RPBE gives an O vacancy near the SiO₂/4H-SiC interface on the polar basal-plane faces (3.1 Å into the amorphous SiO2 from interface 1, the Si face, (0001), of 4H-SiC against SiO2, total charge 0, reaction: Si-Si + H2 → Si-H + H-Si) (remark: one path at one site in one model; not checked against measurements) an energy of the initial state relative to the neutral site alone and H2 in the gas of 0.97 eV, an energy of the transition state relative to the neutral site alone and H2 in the gas of 2.50 eV and an energy of the final state relative to the neutral site alone and H2 in the gas of 0.19 eV.
transition-state theory on r2SCAN+rVV10 predicts that the reaction Mg (adatom) + In (top layer) → Mg (top layer) + In (adatom) (an adatom's exchange into the top layer) on clean InP(110) surface (1.47 nm² cell) (remark: not checked against measurements; its electronic state is in doubt) has a log10 of the rate constant of crossing the barrier in s⁻¹ (400 °C) of 6.6, a log10 of the rate constant of crossing the barrier in s⁻¹ (550 °C) of 7.8 and a log10 of the rate constant of crossing the barrier in s⁻¹ (700 °C) of 8.6.
transition-state theory on r2SCAN+rVV10 predicts that H2 adsorbed on a-Al₂O₃ surface terminated by OH (7.2 nm⁻²), with Ru(dmbd)(CO)₂ chemisorbed through loss of CO from Ru(dmbd)(CO)₃ (1.11 nm² cell) (remark: not checked against measurements; one patch of a glass that a learned potential made; the slab has a lower form) has a Arrhenius activation energy of molecular desorption (250 °C) of 0.01 eV, a log10 of the prefactor of molecular desorption in s⁻¹ (250 °C) of 12.5, a log10 of the rate constant of molecular desorption in s⁻¹ (150 °C) of 12.4, a log10 of the rate constant of molecular desorption in s⁻¹ (250 °C) of 12.4, a log10 of the rate constant of molecular desorption in s⁻¹ (350 °C) of 12.4 and a log10 of the rate constant of molecular desorption in s⁻¹ (450 °C) of 12.4.
HSE06 hybrid DFT predicts that Nᵢ in B4 ZnO (charge +2, spin 1/2, about Cs symmetry, nucleus: O with 4 Zn at 1.93 to 1.97 Å, 2.71 Å from the atom with the most spin, mean of 2 alike) (remark: this charge is never the stable one; the sign means little, as η is near 1) has a quadrupole coupling eQVzz/h of ¹⁷O of -1.88 MHz and a field-gradient asymmetry η of 0.97.
ωB97M-V//ωB97X-D3(BJ) gives the gas-phase dissociative electron attachment e⁻ + Hf(NMe2)3(OMe) → Hf(NMe2)3 + OCH3⁻ (remark: not checked against measurements) a thermochemical threshold energy at 0 K of 3.84 eV.
HSE06 hybrid DFT predicts that defect complex of an oxygen vacancy and an added nitrogen atom near the a-Al₂O₃/a-InGaZn₄O₇ heterointerface (0.2 Å into the amorphous InGaZn4O7 from interface 2) (remark: one site in one model; not checked against measurements) has a binding energy (positive if bound) relative to a free N atom (charge +1 before and after) of 2.98 eV, a binding energy (positive if bound) relative to a free N atom (charge 0 before and after) of 4.00 eV and a binding energy (positive if bound) relative to a free N atom (Fermi level at the CBM of amorphous InGaZn4O7) of 4.79 eV.
LAK on r2SCAN geometries predicts that an O atom (bonded to 3 Ga and 1 Zn; 2.77 Å from the defect) at an O vacancy holding one H (charge -1; as H on metal; the missing O was bonded to 1 In and 2 Ga; nearest metals Ga at 1.5 Å, In at 1.6 Å, Ga at 2.3 Å, Ga at 3.3 Å and Zn at 3.6 Å) in amorphous In-Ga-Zn-O (In:Ga:Zn = 1:4:1) (remark: such values missed their lab check; a learned potential made the glass; metals trap two of the electrons, and in HSE06 such forms are almost never as stable as charge +1) has a quadrupole coupling C_Q of ¹⁷O of -3.24 MHz.
a collision-limit estimate on ωB97M-V//PBE0-D3(BJ) predicts that the gas-phase reaction HfF4(NHMe2) → HfF4 + HNMe2 (remark: not checked against measurements) has a log10 of an upper bound on the high-pressure rate constant in s⁻¹ (200 °C) of 5.1, a log10 of an upper bound on the high-pressure rate constant in s⁻¹ (300 °C) of 7.4 and a log10 of an upper bound on the high-pressure rate constant in s⁻¹ (400 °C) of 8.9.